SevenNet-l3i5 (machine-learned potential) predicts that monoclinic niobium titanium sulfide Nb3TiS8 [C2/m] has a formation energy of -0.93 eV/atom.

LDA predicts that trigonal tin platinum selenide SnPtSe4 [P-3m1] (remark: doubtful: it includes the strain energy of another functional's geometry) has a formation energy of -0.35 eV/atom.

LDA predicts that Cu5S4Se [R3m] (remark: doubtful: it includes the strain energy of another functional's geometry) has a formation energy of -0.20 eV/atom.

LDA predicts that monoclinic chromium manganese boride CrMnB8 [C2/m] (remark: doubtful: it includes the strain energy of another functional's geometry) has a formation energy of -0.33 eV/atom.

PBE gives tetragonal vanadium nickel phosphide V4Ni3P8 [P-4m2] a formation energy of -0.49 eV/atom.

PBE+D3(BJ) predicts that tetragonal strontium magnesium lead oxide Sr2MgPb2O7 [P-421m] (remark: doubtful: it includes the strain energy of another functional's geometry) has a formation energy of -1.81 eV/atom.

PBEsol predicts that tetragonal intermetallic MnFePt6 [P4/mmm] has a formation energy of -0.25 eV/atom.

r2SCAN gives trigonal niobium tungsten tantalum selenide NbW2TaSe8 [P3m1] (remark: doubtful: it includes the strain energy of another functional's geometry) a formation energy of -0.75 eV/atom.

PBEsol predicts that B20 CoSi [P213] has a formation energy of -0.71 eV/atom. Experiment gives it a formation enthalpy of -100.42 kJ/mol, or -0.52039 eV/atom.

SevenNet-0 (machine-learned potential) predicts that monoclinic Pb2OF5 [C2/m] has a formation energy of -1.81 eV/atom.

PBE+U gives Na4Eu2SnAs4 [Cc] a formation energy of -0.67 eV/atom.

MACE-MPA-0 (machine-learned potential) predicts that cubic barium strontium ruthenium oxide BaSrRu2O6 [Fm-3m] has a formation energy of -1.87 eV/atom.

WC predicts that tetragonal SrPbZrSnO6 [I-4] (remark: doubtful: it includes the strain energy of another functional's geometry) has a formation energy of -2.44 eV/atom.

r2SCAN+D4 predicts that trigonal Ga8Te3Se3S2 [P3m1] (remark: doubtful: it includes the strain energy of another functional's geometry) has a formation energy of -0.56 eV/atom.

PBEsol predicts that W3MoSe8 [P-6m2] (remark: doubtful: it includes the strain energy of another functional's geometry) has a formation energy of -0.61 eV/atom.

rVV10 predicts that tetragonal intermetallic CoAgAl2 [P4/mmm] has a formation energy of -0.31 eV/atom.